DFT results

Q: What does PET-MAD-S 1.6 (machine-learned potential) give for LiYS2 (R-3m)?
A: The atomic volume is 20.4 A^3/atom.

Task: estimate the MACE-MPA-0 (machine-learned potential) result for CdZn3O4 (P3m1).
Answer: atomic volume 13.5 A^3/atom

Q: What does PW91 give for ordered Ga0.5Al0.5P (P3m1) (at 1 GPa)?
A: The atomic volume is 20.8 A^3/atom.

Q: What does PBEsol give for SbInS2 (P-6m2)?
A: The atomic volume is 25.3 A^3/atom.

Q: What does rigid-ion Morse (force field) give for ordered Mg0.5Zn0.5SnO3 (R3)?
A: The atomic volume is 11.3 A^3/atom.

Task: estimate the PW91 result for Mg4SeTe3 (P3m1).
Answer: atomic volume 32.9 A^3/atom

Q: What does PET-OMAD-S (machine-learned potential) give for ordered In0.25Ga0.5Al0.25Sb (Pmm2) (-2.4% biaxial strain in the (001) plane)?
A: The atomic volume is 29.4 A^3/atom.

Q: What does PBEsol give for Ru2PtNi (P-6m2)?
A: The atomic volume is 13.2 A^3/atom.

Task: estimate the LDA result for Li2HfO3 (lithium hafnate) (C2/m) (+3% biaxial strain in the (001) plane).
Answer: atomic volume 10.6 A^3/atom

Q: What does GFN1-xTB (tight binding) give for ordered W0.5Mo0.5S1.25Se0.75 (P3m1) (remark: doubtful: it relaxed to a cell whose proportions differ from the given one's by over 8%)?
A: The atomic volume is 18.0 A^3/atom.

Task: estimate the PBE+U result for CdNi3Sn4O12 (Im-3).
Answer: atomic volume 11.8 A^3/atom

Q: What does PBEsol give for Cs3LaI3Br3 (R3m) (at 1 GPa)?
A: The atomic volume is 48.3 A^3/atom.